DFT results

PBE gives the (010) ordered NiGe0.5Si0.5 surface (P21/m) (film thickness 6.8 Å) (remark: doubtful: it includes the strain energy of another functional's geometry) a γ_surf of 1.6 J m⁻².